Computed values

| Compound | Space group | Case | Theory | δ_IS (Sn, rel. to CaSnO3 or SnO2) [mm/s] | tin quadrupole splitting Δ [mm/s] | EFG V_zz (Sn) [×10²¹ V/m²] | η_Q(Sn) |
|---|---|---|---|---|---|---|---|
| Sn2Rb2O3 | R-3m | Sn-119 Mossbauer data | r2SCAN | 2.15 | 1.73 | -20.9 | 0.00 |